With TM, we obtain for the (100) orthorhombic Co3Ni surface (Pmmn, no. 59) (11.9 Å slab) a vacuum work function of 5.07 eV.

With r²SCAN, we obtain for a sheet of monoclinic HfSbSe4 (C2/m, no. 12) (4 monolayers) (remark: doubtful) a vacuum work function of 5.76 eV.